Computed values

1. Cu$_{6}$SnWSe$_{4}$S$_{4}$ in Imm2, +0.8% biaxial strain in the (010) plane: HSE06 longest distance from W to its first shell of neighbours 2.855 Å, strain normal to the (010) plane -0.670 %
2. chalcopyrite zinc tin diarsenide: PBEsol+SOC (remark: doubtful: it includes the strain energy of another functional's geometry) formation energy -0.15 eV/atom [measured: formation enthalpy -58.6 kJ/mol]
3. LaCuSb in P-6m2: r²SCAN formation energy -0.90 eV/atom
4. Na$_{2}$YInO$_{4}$ in P2/m: HSE06 (remark: doubtful) hole mass (harmonic mean over directions) 1.255 m_e
5. ScPt$_{2}$Cu in I4/mmm: rev-vdW-DF2 volume 15.3 Å³/atom
6. Cs$_{4}$Br$_{2}$IClF$_{4}$ in Amm2: GGA-PBEsol (remark: without LO-TO splitting) highest zone-center phonon 333 cm-1
7. ordered Mg$_{0.4}$Zn$_{0.6}$S$_{0.2}$Se$_{0.8}$ in Cm: HSE06 volume 23.7 Å³/atom
8. ordered IrPTe$_{0.75}$S$_{0.25}$ in R3: r²SCAN formation energy -0.59 eV/atom